Simulation summary

At the PBEsol level, neutral V_Ge in tetragonal CoYGe [P4/nmm, no. 129] (24-atom cell) shows a density of states within about 0.4 eV of the Fermi energy of 0.843 states/eV per atom.
According to r2SCAN, Ta_Mo (8-fold site) in tetragonal CoMo3V4 [P4/mmm, no. 123] (1 in 12) has a density of states within about 0.4 eV of the Fermi energy of 0.828 states/eV per atom, a spin polarization around the Fermi energy of 19.74 %, a total magnetization of the cell of 5.412 μ_B and a largest atomic spin magnetic moment of 1.515 μ_B.
At the r2SCAN level, Fe substituting for Sn in Au5Sn [R32] (1 in 4) (remark: doubtful) shows a density of states within about 0.4 eV of the Fermi energy of 0.355 states/eV per atom and a total magnetization of the cell of 3.63 μ_B.
According to rev-vdW-DF2, Ti_In (site 2 of 2) in rhombohedral In3Te4 [R-3m, no. 166] (1 in 12) has a density of states within about 0.4 eV of the Fermi energy of 0.333 states/eV per atom.
At the LDA level, Mn_V in paramontroseite vanadium dioxide [Pnma, no. 62] (25% Mn) shows a density of states within about 0.4 eV of the Fermi energy of 0.642 states/eV per atom, a spin polarization around the Fermi energy of 17.95 %, a total magnetization of the cell of 5.189 μ_B and a largest atomic spin magnetic moment of 2.279 μ_B.
According to HSEsol, neutral Ca_Al (site 2 of 4) in trigonal ordered Ba0.25Ca0.75Al2 [P3m1, no. 156] (36-atom cell) has a density of states within about 0.4 eV of the Fermi energy of 0.406 states/eV per atom.
At the HSE06 level, P_N (next to 3 Mg and 3 Ta) in rhombohedral MnTa3Mg4N8 [R-3m, no. 166] (1 in 16) shows a density of states within about 0.4 eV of the Fermi energy of 0.143 states/eV per atom, a spin polarization around the Fermi energy of -1.69 %, a total magnetization of the cell of 9.477 μ_B and a largest atomic spin magnetic moment of 4.308 μ_B.
At the PBEsol level, Mo_Nb in monoclinic NbAsTe [C2/m, no. 12] (1 in 10) shows a density of states within about 0.4 eV of the Fermi energy of 0.681 states/eV per atom.
According to HSE12s, neutral Co_Ni in tetragonal NiCoZr4 [I422, no. 97] (24-atom cell) has a density of states within about 0.4 eV of the Fermi energy of 0.902 states/eV per atom.
At the r2SCAN level, Re_Nb in 1T-niobium diselenide (1 in 9) shows a density of states within about 0.4 eV of the Fermi energy of 0.388 states/eV per atom.
According to HSE06, Zn substituting for Cr in Cr3Ge [Pm-3n] (1 in 24) has a density of states within about 0.4 eV of the Fermi energy of 0.501 states/eV per atom.
According to PBEsol, P_Te in rhombohedral Cu3TiTe3Se [R3m, no. 160] (1 in 12) has a density of states within about 0.4 eV of the Fermi energy of 0.625 states/eV per atom.
According to optB88-vdW, Nb_Ti (site 1 of 3) in monoclinic Sn2Ti5 [C2/m, no. 12] (1 in 20) has a density of states within about 0.4 eV of the Fermi energy of 1.213 states/eV per atom.
At the vdW-DF2 level, Cl_O (site 1 of 2) in rhombohedral Zr4O [R-3, no. 148] (1 in 6) shows a density of states within about 0.4 eV of the Fermi energy of 0.823 states/eV per atom.
At the HSEsol level, Nb_Sc (3-fold site) in hexagonal Sc3C2Sb [P63/mmc, no. 194] (1 in 18) (remark: doubtful: the cells may differ in a second way, such as a distortion that only some of them made, so their differences needn't come from the stated change) shows a density of states within about 0.4 eV of the Fermi energy of 0.254 states/eV per atom.
At the BEEF-vdW level, orthorhombic PbSnZn4Te8 [Amm2, no. 38] shows a density of states within about 0.4 eV of the Fermi energy of 0.221 states/eV per atom.
At the TM level, a neutral La interstitial in La3SeS2 [P-3m1] (24-atom cell) shows a density of states within about 0.4 eV of the Fermi energy of 0.531 states/eV per atom.
According to GAM, neutral V_Ir in trigonal IrLaSr [P3m1, no. 156] (27-atom cell) has a density of states within about 0.4 eV of the Fermi energy of 0.721 states/eV per atom.
According to HSE06, Zn_Al (site 1 of 2) in monoclinic AlGa3N3As [Cm, no. 8] (1 in 4) has a density of states within about 0.4 eV of the Fermi energy of 0.042 states/eV per atom.
At the HSE06 level, Pb substituting for Ga (site 2 of 2) in Ag12Ga3Sn [P4/mmm] (1 in 6) (remark: doubtful: it relaxed to a cell whose proportions differ from the given one's by over 8%) shows a density of states within about 0.4 eV of the Fermi energy of 0.242 states/eV per atom.
According to PBEsol, cubic CoIrHfSc [F-43m, no. 216] has a density of states within about 0.4 eV of the Fermi energy of 0.615 states/eV per atom, a spin polarization around the Fermi energy of 6.35 % and a largest atomic spin magnetic moment of 0.974 μ_B.
At the AM05 level, a neutral Zn vacancy (site 1 of 4) in Mg3RuZn8 [P3m1] (36-atom cell) shows a density of states within about 0.4 eV of the Fermi energy of 0.286 states/eV per atom.
At the r2SCAN level, neutral Cr_As in tetragonal Cr2SrAs2 [I4/mmm, no. 139] (25-atom cell) (remark: not the ground state; doubtful) shows a density of states within about 0.4 eV of the Fermi energy of 0.574 states/eV per atom, a spin polarization around the Fermi energy of -9.39 %, a total magnetization of the cell of 23.87 μ_B and a largest atomic spin magnetic moment of 3.113 μ_B.
At the vdW-DF3-opt1 level, orthorhombic BiAuOS [Cmme, no. 67] shows a density of states within about 0.4 eV of the Fermi energy of 0.048 states/eV per atom.